Simulation summary

[r²SCAN] aluminium nitride, Li-on-Al substitution complexed with a Si-on-Al substitution, C1 geometry, q = -1: length of the shortest Si–N bond at the defect center = 1.707 Å, total spin magnetic moment = 0 Bohr magnetons